Calculated properties

Sc-doped polar orthorhombic ZrO₂ (Pca2₁) with Sc on 6.25% of cation sites and charge-compensating vacancies on 1.56% of O sites, clamped to the polar phase's (111) plane at +1% biaxial strain, in its own lowest orientation, one quasi-random Zr30Sc2O63 cell
functional: HSE06 on r2SCAN+rVV10 geometries
remark: not checked against measurements
highest filled level relative to the polar Pca21 film's (aligned at the anions): 0.00 eV
lowest empty level relative to the polar Pca21 film's (aligned at the anions): 0.00 eV

polar orthorhombic (Pca21) HfO2 with Gd on 12.5% of the cation sites, Ti on 6.25% of the cation sites and compensating vacancies on 3.12% of the O sites, stress-free, one quasi-random Hf26Gd4Ti2O62 cell, single domain, axis 1 the long one and 3 along the polarization as counted from fluorite
functional: r2SCAN+rVV10
remark: not checked against measurements; the polar phase is strongly distorted
piezoelectric constant e33: -0.69 C/m²
piezoelectric constant e31: -0.64 C/m²
piezoelectric constant e32: -0.59 C/m²
piezoelectric constant e15: 0.05 C/m²
piezoelectric constant e24: 0.67 C/m²

3C-SiC (space group F-43m), F on C's site, charge +1, F relaxed off the site
functional: r2SCAN
remark: its structure depends on the supercell's size
on-site force constant of F (softest direction): 4.5 eV/Å²
on-site force constant of F (intermediate direction): 7.5 eV/Å²
on-site force constant of F (stiffest direction): 10.9 eV/Å²

the gas-phase dissociation Si(SiMe3)Cl2⁻ → SiCl2⁻ + SiMe3
functional: ωB97M-V//ωB97X-D3(BJ)
remark: not checked against measurements
dissociation energy at 0 K: 2.86 eV

unsupported (111) nanosheet comprising 5 cationic layers of orthorhombic Pca21-Hf₀.₅Zr₀.₅O₂, polar axis c, Hf and Zr in alternate planes, with 1 × (OH⁻ added on the positive face and H⁺ added on the negative face) per 45 Å² cell
functional: r2SCAN+rVV10
remark: not checked against measurements; sensitive to the arrangement of H
vacuum level at the polarization's positive face minus that at its negative face: 0.54 eV
change in ionisation energy from the bare film (from the bulk band edge, mean of both faces): -0.62 eV

gaseous ZnMe2(NCMe), name: (acetonitrile)dimethylzinc
functional: ωB97M-V//ωB97X-D3(BJ)
remark: the ion is at best metastable
N 2p share of the extra electron's orbital in the relaxed anion: 37 %
C 2p share of the extra electron's orbital in the relaxed anion: 31 %
C 2s share of the extra electron's orbital in the relaxed anion: 13 %
H 1s share of the extra electron's orbital in the relaxed anion: 6 %
share of the extra electron's orbital in the relaxed anion that lies outside the free atoms' occupied shells: 14 %
root-mean-square radius of the extra electron's orbital in the relaxed anion: 1.9 Å

As-substituted 2H-WS₂ (P63/mmc, 2.08% of S replaced, N_As = 7.7×10²⁰ cm⁻³), bulk layered crystal, periodic array of neutral dopants, at the undoped r2SCAN+rVV10 lattice, no spin-orbit coupling
functional: TASK on r2SCAN+rVV10 geometries
remark: the same calculation in HSE06 missed its lab check
optical effective mass (undoped host with as many holes in rigid bands): 0.760 m_e
unscreened plasma energy (undoped host with as many holes in rigid bands): 1.18 eV

bare W(110), TaCl5 adsorbed on a full inhibitor layer of (dimethylamino)trimethylsilane (bound by SiMe3(NMe2) → SiC5H14N* + ½ H2; 2.0 per nm²), 1.48 nm² cell
functional: r2SCAN+rVV10
remark: not checked against measurements; it binds more strongly between the inhibitors
molecular adsorption energy (negative if bound): -0.92 eV

amorphous gallium zinc oxide with an atomic Ga:Zn ratio of 5:1, O atom (neighbours Ga at 1.88 Å (which has 4 O), Ga at 1.89 Å (3 O), Ga at 1.95 Å (5 O); 3.02 Å from the defect) at an O vacancy (charge +1; the missing O was bonded to 2 Ga and 1 Zn; nearest metals Ga at 1.9 Å, Ga at 2.0 Å, Zn at 2.5 Å, Ga at 3.0 Å and Ga at 3.2 Å)
functional: r2SCAN
remark: not checked against measurements; a learned potential made the glass; this form is never the stable one in HSE06
isotropic ¹⁷O hyperfine coupling: -68.3 MHz
principal ¹⁷O hyperfine value (smallest in size): -59.8 MHz
principal ¹⁷O hyperfine value (middle in size): -60.1 MHz
principal ¹⁷O hyperfine value (largest in size): -85.0 MHz

Cu(111) (clean surface), surface Cu atom (bonded to 9 Cu, and to Mo of the adsorbate; 0.2 Å below the adsorbate-free surface's top heavy atom) beside intact adsorbed MoO2Cl2, coverage 1.14 per nm²
functional: r2SCAN ΔSCF on r2SCAN+rVV10 geometries
remark: its lab check passed, but had no case like this; partly dissociated, with a bond stretched by over 18%; at best metastable, as a reacted form is lower
core-level Cu 2p3/2 binding energy (from the Fermi level, calibrated to one measured line): 933.05 eV
core-level Cu 2p3/2 binding-energy shift (relative to the substrate's own line): 0.24 eV
initial-state part of the Cu 2p3/2 shift (relative to the substrate's own line): 0.36 eV
final-state (screening) part of the Cu 2p3/2 shift (relative to the substrate's own line): -0.12 eV

Ba-doped polar orthorhombic HfO₂ (Pca2₁) with Ba on 3.12% of cation sites and charge-compensating vacancies on 1.56% of O sites, (111) film at -1% biaxial strain, one quasi-random Hf31BaO63 cell, uniform polarization reversal through the tetragonal structure
functional: PBEsol
remark: the same calculation in r2SCAN+rVV10 missed its lab check; real films switch at far lower fields
intrinsic coercive field from the path's steepest slope (forward): 13.6 MV/cm
intrinsic coercive field from the path's steepest slope (backward): 8.1 MV/cm

W on Cu's site in amorphous Cu50Ta50, mean over sites
functional: PBEsol on r2SCAN geometries
remark: not checked against measurements; a learned potential made the glass; only 2 sites gave a value
substitution energy (against bulk W and bulk Cu): 0.67 eV

gas-phase reaction Zr(nPr)(NMe2)3 → ZrH(NMe2)3 + propene
functional: PBE0-D3(BJ)
magnitude of the transition state's imaginary frequency: 311 cm-1
C-H distance in the transition state (breaking bond): 1.812 Å
Zr-C distance in the transition state (breaking bond): 2.572 Å
Zr-H distance in the transition state (forming bond): 1.912 Å

gaseous AlEt2Cl, name: chlorodiethylaluminium
functional: ωB97M-V without VV10//ωB97X-D3(BJ)
remark: not checked against measurements
mean static electronic polarizability: 13.4 Å³

gas-phase dissociative electron attachment e⁻ + SiMe(NH2)2 → Si(NH2)2 + CH3⁻
functional: B2GP-PLYP-D3(BJ)//ωB97X-D3(BJ)
remark: not checked against measurements
thermochemical threshold energy at 0 K: 1.67 eV

gaseous RuO2, name: ruthenium dioxide
functional: B2GP-PLYP-D3(BJ)//ωB97X-D3(BJ)
vertical ionization energy: 9.78 eV